Simulation summary

antimonselite (Sb2Se3), 2D sheet, 1-layer; DFT-LDA; electron affinity 4.47 eV; vs experimental value: Sb2Se3 (Pnma): electron affinity 4.15 eV
wurtzite InN (P63mc), (10-10) slab, 9.2 Å slab; GGA-PBEsol; electron affinity 4.84 eV; vs experimental value: InN (P63mc): electron affinity 5.8 eV
ordered CsO3Br0.5Cl0.5 (Cm), (010) slab, 6.4 Å slab; GGA-PBEsol; electron affinity 2.02 eV
ordered MoS1.5Se0.5 (C2/m), 2D sheet, 1-layer; PBE+D3(BJ) (remark: doubtful); electron affinity 4.22 eV
ordered Ge0.25Si0.75 (P3m1), (11-20) slab, slab thickness 3.9 Å, H-passivated; GGA-PBE; electron affinity 2.47 eV
ordered Sc0.6In0.4N (Immm), (010) slab, 6.8 Å slab; GGA-PBEsol; electron affinity 2.83 eV
hexagonal Y2O2S, (11-20) slab, 7.6 Å slab; GGA-PBE; electron affinity 1.97 eV
In3Ga3Se2Te4 (Cm), sheet, 1 layer; PBE+D3(BJ) (remark: doubtful); electron affinity 3.94 eV
cubic Ag2O (Pn-3m), (111) surface, 8.1 Å film; PBE+D3(BJ); electron affinity 4.48 eV
BiSbSe2Te (P2/m), 2D sheet, 1-layer; PBE+D3(BJ); electron affinity 4.67 eV
ordered In0.5Ga0.5P (Pmn21), (100) slab, 6.0 Å slab; GGA-PBE; electron affinity 4.37 eV
Ta2O5 (Cmmm), (010) slab, 6.5 Å slab; PW91; electron affinity 3.55 eV; vs experimental value: Ta2O5 (phase not stated): electron affinity 3.3 eV